When NbIrCo2 (space group P4/mmm) is calculated with GGA-PBEsol, the resistivity at 300 K is 12.0 μΩ cm.
When MoNi3 (space group #47) is calculated with GGA-PBEsol, the resistivity at 300 K is 15.4 μΩ cm.
When Ti2Ru4AgAl3 (space group #99) is calculated with r²SCAN, the resistivity at 300 K is 19.9 μΩ cm.
We ran GGA-PBEsol on ZrTiPdIn (space group #99) and found that its resistivity at 300 K is 36.7 μΩ cm.
When RhAuSn2 (space group #164) (lattice parameters set to NiAuSn2 values) is calculated with r²SCAN, the resistivity at 300 K is 10.1 μΩ cm.
We ran r²SCAN on TaPtCoAl (space group P4mm) and found that its resistivity at 300 K is 14.7 μΩ cm.
When MgPdZn2 (space group #123) is calculated with GGA-PBEsol, the resistivity at 300 K is 6.5 μΩ cm.
We ran GGA-PBEsol on TiTaCu2Ge4 (space group P4mm) and found that its resistivity at 300 K is 17.1 μΩ cm.
We ran r²SCAN on HfZr2NbN4 (space group Pmm2) and found that its resistivity at 300 K is 33.7 μΩ cm.
We ran r²SCAN on PtNi2Al3 (space group #123) and found that its resistivity at 300 K is 10.6 μΩ cm.
We ran GGA-PBEsol on V3MoSi2Ge2 (space group #25) and found that its resistivity at 300 K is 24.3 μΩ cm.
We ran GGA-PBEsol on SrMg2PtZn (space group #107) and found that its resistivity at 300 K is 14.4 μΩ cm.
When Lu4NO3 (space group #221) (lattice parameters set to Sc4NO3 values) is calculated with GGA-PBEsol, the resistivity at 300 K is 8.8 μΩ cm.
We ran r²SCAN on Ti2AlN MAX phase and found that its resistivity at 300 K is 18.1 μΩ cm. In experiments on it, the resistivity is 35.002 μΩ cm (MAX phase, polycrystal, conductivity of a pellet).
When Ti5CuAl4 (space group #123) is calculated with GGA-PBEsol, the resistivity at 300 K is 23.7 μΩ cm.
We ran GGA-PBEsol on NbVMo2 (space group #44) and found that its resistivity at 300 K is 6.7 μΩ cm.
When HfReSi (space group #189) (lattice parameters set to TaReSi values) is calculated with r²SCAN, the resistivity at 300 K is 37.1 μΩ cm.
We ran r²SCAN on Mo4AuC2As (space group P-6m2) (remark: doubtful) and found that its resistivity at 300 K is 106.4 μΩ cm.
We ran GGA-PBEsol on TaW2Nb (space group Pm) and found that its resistivity at 300 K is 6.1 μΩ cm.
When YPdZnGe2 (space group I-4m2) (on the lattice of YPdZnSi2) is calculated with GGA-PBEsol, the resistivity at 300 K is 14.6 μΩ cm.
We ran GGA-PBEsol on Ti2InSb3 (space group #115) and found that its resistivity at 300 K is 42.9 μΩ cm.
We ran r²SCAN on MoP (space group #109) and found that its resistivity at 300 K is 28.4 μΩ cm.
When MoPt5 (space group #189) is calculated with GGA-PBEsol, the resistivity at 300 K is 43.9 μΩ cm.
When W2Ru5Ir (space group #38) is calculated with GGA-PBEsol, the resistivity at 300 K is 19.9 μΩ cm.
When SrAg2GaIn (space group #44) is calculated with GGA-PBEsol, the resistivity at 300 K is 23.2 μΩ cm.
We ran GGA-PBEsol on NbWAsP (space group #44) and found that its resistivity at 300 K is 19.6 μΩ cm.
We ran r²SCAN on Pt4GaGe (space group #123) and found that its resistivity at 300 K is 3.5 μΩ cm.
We ran GGA-PBEsol on PtCuZn4 (space group #12) and found that its resistivity at 300 K is 9.1 μΩ cm.
We ran GGA-PBEsol on V2PtGa (space group P4/mmm) and found that its resistivity at 300 K is 28.0 μΩ cm.
When Sr2Rh3Al (space group #166) is calculated with r²SCAN, the resistivity at 300 K is 26.7 μΩ cm.
We ran r²SCAN on Hf2TiVN2 (space group #6) and found that its resistivity at 300 K is 45.7 μΩ cm.
We ran GGA-PBEsol on ordered W0.75Mo0.25 (space group #63) and found that its resistivity at 300 K is 5.4 μΩ cm.